Formula, Case, Functional, Remark, "log kb (base 10, backward reaction, s⁻¹) at 250 °C"
bare W(110) surface, "reaction HfCp(NMe2)3 → C11H22HfN3* + H* (by C-H scission; HfCp(NMe2)3 = (cyclopentadienyl)tris(dimethylamido)hafnium) at a full inhibitor layer of isopropanol (bound by iPrOH → C3H7O* + ½ H2; 4.0 per nm²), less one molecule per cell,, 10 Pa gas pressure, 1.48 nm² cell", transition-state theory on rev-vdW-DF2//r2SCAN+rVV10, not checked against measurements; a structure isn't fully relaxed; an unconfirmed saddle; with estimated vibrations, 7.7